At the HSEsol+SOC level, CsZn2 [Imma] (using the CsHg2 cell parameters) shows a computed energy gap of 0.00 eV.
According to r2SCAN+D3(BJ), Cs2Na2HgP2 [R-3m] has an ε(0) of 8.5.